{"formula": "GaMoTa2(110)", "sg": "P4/mmm", "case": "7.0 Å film", "xc": "DFT (r2SCAN)", "average nearest-neighbor distance ⟨dNN⟩ [Å]": 2.717, "film thickness (nucleus to nucleus) [Å]": 5.442, "minimum interatomic distance [Å]": 2.657}
{"formula": "SrNbIr", "sg": "P4/nmm", "case": "(100) surface, 6.8 Å film", "xc": "hybrid DFT (HSE06)", "E_vac − EF [eV]": 3.23}
{"formula": "PbGe11O16", "sg": "C222", "xc": "DFT (r2SCAN)", "electron effective mass [m₀]": 0.57}
{"formula": "InBi3S6(010)", "sg": "P21/m", "case": "4.0 Å film", "xc": "hybrid DFT (HSE06)", "ionization energy [eV]": 6.07}
{"formula": "AgRaLiAs2", "sg": "I-4m2", "xc": "DFT (PBEsol)", "density of electronic states g(E) within roughly 0.4 eV on either side of the Fermi level [states/eV per atom]": 0.253}
{"formula": "Au2NbTa(010)", "sg": "Cmm2", "case": "8.4 Å film", "xc": "MS-B86bl", "remark": "doubtful: it includes the strain energy of another functional's geometry", "E_surf [J/m^2]": 1.85}
{"formula": "SnPtNb14", "sg": "Cmmm", "case": "Zr_Nb center (site 6 of 6), 7.14% Zr", "xc": "r2SCAN+rVV10", "density of electronic states g(E) within roughly 0.4 eV on either side of the Fermi level [states/eV per atom]": 1.001}
{"formula": "ZnIr2Zr(110)", "sg": "Fm-3m", "case": "4.4 Å film", "xc": "r2SCAN+SOC", "E_surf [J/m^2]": 1.91}
{"formula": "PtZr2Ge2(100)", "sg": "P4/mbm", "case": "6.5 Å film", "xc": "hybrid DFT (HSE06)", "CBM depth below vacuum [eV]": 3.36}
{"formula": "La5As4Bi", "sg": "I4/mmm", "case": "Bi_i^0 center, 30-atom cell, from the pure elements", "xc": "DFT (PBEsol)", "E_f [eV]": 2.69}
{"formula": "orthorhombic lanthanum titanium trioxide", "xc": "DFT (PBEsol)", "heat of formation [eV/atom]": -3.33}
{"formula": "AgZnPO4 (silver zinc phosphate)", "sg": "I-4", "case": "Sn_P center, 1 in 5", "xc": "hybrid DFT (HSE06)", "theoretical width of the largest electronic gap close to EF [eV]": 2.680, "theoretical gap between the highest occupied and lowest unoccupied levels [eV]": 0.177, "total spin magnetic moment of the cell [μ_B]": 1, "maximum spin magnetic moment on a single atom [μ_B]": 0.126}
{"formula": "SnMgPAs", "sg": "I212121", "case": "Ca_Mg center, 1 in 10", "xc": "DFT (PBEsol)", "theoretical width of the largest electronic gap close to EF [eV]": 0.874, "theoretical gap between the highest occupied and lowest unoccupied levels [eV]": 0.874}
{"formula": "ZnSb2(001)", "sg": "P43212", "case": "10.5 Å film", "xc": "hybrid DFT (HSE06)", "theoretical minimum vertical band gap [eV]": 1.777}
{"formula": "TaZrN3", "sg": "Pnma", "xc": "HISS+SOC", "theoretical band gap Eg [eV]": 0.78}
{"formula": "VTi2S4Te2", "sg": "C2/m", "xc": "r2SCAN+D3(BJ)", "density of electronic states g(E) within roughly 0.4 eV on either side of the Fermi level [states/eV per atom]": 0.377, "spin polarisation of the electronic states near the Fermi level [%]": 42.13, "maximum spin magnetic moment on a single atom [μ_B]": 1.703}